Computed values

When a 2D form of ordered InTe0.5Se0.5 is calculated with HSE03 (remark: doubtful: it includes the strain energy of another functional's geometry), the energy of mixing from InSe and InTe as such sheets is 2.681 meV/atom.